Calculated properties

crystal & space group & functional & result \\
\hline
CuGaPdPt & No. 216 & r2SCAN meta-GGA & electronic density of states at the Fermi level N(EF) 0.40 per eV per atom \\
La2Au3Zn6 & P-62m & r2SCAN meta-GGA & shortest Zn–Zn distance 2.51 angstrom; Au–Zn nearest-neighbor distance 2.65 angstrom; La–Au nearest-neighbor distance 3.20 angstrom \\
C15H12N6OPbS2 & No. 2 & r2SCAN+rVV10 & Pb–N nearest-neighbor distance 2.39 angstrom \\
La2Pd9Zr & No. 123 & r2SCAN meta-GGA & mean Bader effective charge QB of La 1.46 e; mean Bader effective charge QB of Zr 1.81 e; mean Bader effective charge QB of Pd -0.52 e \\
BaO2Zn & No. 62 & r2SCAN meta-GGA & bulk modulus K 79 GPa \\
Au4BiInSb2 & No. 139 & r2SCAN meta-GGA & bulk modulus K 84 GPa \\
Y2CuSe & Cmcm & r2SCAN meta-GGA & real part of the dielectric function at 633 nm -4.4; imaginary part of the dielectric function at 633 nm 7.1 \\
BeF5Tl3 & No. 140 & r2SCAN meta-GGA & Be–F nearest-neighbor distance 1.56 angstrom; Tl–F nearest-neighbor distance 2.70 angstrom \\
GeLaZn11 & No. 12 & r2SCAN meta-GGA & spectral width of the indefinite-permittivity range 0.00 eV; mean imaginary part of the interband dielectric function from 800 to 2500 nm 58 \\
Ca4O19P6 & No. 2 & r2SCAN meta-GGA & elastic constant C24 -5.3 GPa; elastic constant C25 0.3 GPa; elastic constant C26 -2.6 GPa; elastic constant C34 1.6 GPa; elastic constant C35 3.6 GPa; elastic constant C36 7.2 GPa \\
Rb3Sc2Se6U & No. 12 & r2SCAN+rVV10 & μ0M 0.10 T \\
Pd3Sr4Zn & No. 25 & r2SCAN meta-GGA & optical absorption per unit volume of a small spherical particle in water between 400 and 700 nm 28 μm²/μm³; optical absorption per unit volume of a small spherical particle in water between 700 and 1350 nm 8.7 μm²/μm³ \\